| crystal | symmetry | system | theory | volume per atom [Å3/atom] |
|---|---|---|---|---|
| Li2MgZnH6 | R3, No. 146 | at 12 GPa | PET-OMat-S (machine-learned potential) | 7.3 |